First-principles data

BaMn(SO4)2 [P321, trigonal] was studied in r2SCAN+U and HSE06, where its elastic constant (C11) equals 57.8 GPa, its elastic constant (C12) equals -1.6 GPa, its elastic constant (C13) equals 30.7 GPa, its elastic constant (C33) equals 84.3 GPa, its elastic constant (C44) equals 31.4 GPa and its elastic constant (C14) equals 6.3 GPa.